Simulation summary

compound	symmetry	method	computed band gap [eV]
trigonal B<sub>5</sub>AlAs<sub>2</sub>Sb<sub>4</sub>	P3m1	revTPSS	0.00
triclinic Ga<sub>4</sub>Te<sub>3</sub>Se<sub>3</sub>	P1	r2SCAN+D3(BJ)-ATM	1.60